| compound | symmetry | case | theory | remark | me* [m_0] |
|---|---|---|---|---|---|
| rock-salt MgO | - | uniaxial [111] strain of +1% | PBEsol | - | 0.34 |
| SSeSn | - | isolated sheet, isotropic in-plane strain of +1.5% | PBE | - | 0.36 |
| ordered MoSe1.5Te0.5 | Pmn21, orthorhombic | - | LDA | doubtful | 0.52 |
| N8Si6Sr | Imm2, orthorhombic | +1.5% shear, axes [001] and [100] | PBEsol | doubtful | 1.33 |
| ordered Al0.5Ga0.5As0.5P0.5 | Pmm2, orthorhombic | (010) in-plane biaxial strain of -2.4% | r2SCAN+rVV10 | - | 0.34 |
| ordered Mg0.5Cd0.5S | R-3m, rhombohedral | uniaxial [11-20] strain of -2.4% | PBE+SOC | doubtful | 0.29 |
| ordered W0.5Mo0.5S1.5Te0.5 | P3m1, trigonal | - | PBE+D3(BJ) | - | 0.57 |
| HgIn2Se4 | I-4 | +0.75% biaxial strain in the (001) plane | PBE | - | 0.09 |
| CdGe2O7Sn | C2, monoclinic | (001) in-plane biaxial strain of -0.8% | LDA | - | 0.24 |
| CaSe | Fm-3m, cubic | fixed PbSe cell | r²SCAN | - | 0.45 |
| CdGeH2O4 | Pm, monoclinic | (001) in-plane biaxial strain of -1% | PBEsol | - | 0.26 |
| O6Pb2TaTl | Fm-3m, cubic | - | PBE | - | 0.28 |
| ordered Hf0.5Zr0.5S2 | P3m1, trigonal | - | LDA+SOC | - | 0.67 |
| ordered Si0.5Ge0.5 | Cm, monoclinic | (001) in-plane biaxial strain of +1% | r2SCAN+rVV10 | - | 0.28 |
| GePH6F | - | sheet | TPSS | - | 0.63 |
| YAlO3 | R32 | - | r²SCAN | - | 0.52 |
| PbBi2SnO6 | R3 | +2% biaxial strain in the (10-10) plane | RPBE | doubtful: the k-points may have missed a band edge, or a crossing of bands | 0.77 |
| ferruccite (NaBF4) | Cmcm | +1.2% shear strain between [010] and [001] | PBEsol | - | 0.64 |
| ordered Cd0.6Mg0.2Zn0.2Se0.2Te0.8 | C222, orthorhombic | - | r²SCAN | - | 0.13 |
| ordered Al0.5In0.5GaO3 | R3, rhombohedral | - | PBE | - | 0.25 |
| AlAuO6Ti2 | Pmm2, orthorhombic | external pressure of 15 GPa | LDA+U | doubtful | 1.78 |
| InNaTe2 | I4/mcm, tetragonal | external pressure of 1 GPa | GLLB-SC | - | 0.25 |
| In2N4ScY | P3m1, trigonal | - | PBEsol | - | 0.15 |
| PbSSeZn | P3m1, trigonal | - | PBEsol | - | 0.57 |
| Mg2CdZn3O6 | Cm | +1% biaxial strain in the (001) plane | PBEsol | - | 0.18 |
| Sb2Se2Te | - | isolated sheet, uniaxial strain εyy = +2.25%, y in-plane and ⊥ shortest lattice vector | PBE | - | 0.10 |
| BGaN2 | P3m1, trigonal | - | LDA | - | 0.40 |
| TaSbO5 | I4mm | - | PBEsol | - | 0.98 |
| Hf3S4Se2 | - | sheet, -0.5% uniaxial strain in its plane, at right angles to a shortest lattice vector | PBE | doubtful | 0.40 |
| CdPTe3 | C2/m, monoclinic | (001) in-plane biaxial strain of +2.4% | PBEsol+D3(BJ) | doubtful | 0.33 |
| zinc-blende CGe | - | (001) in-plane biaxial strain of +2% | GLLB-SC | - | 0.34 |
| Ca2O6SnTi | P4/mmm, tetragonal | external pressure of 3 GPa | GLLB-SC | doubtful | 0.83 |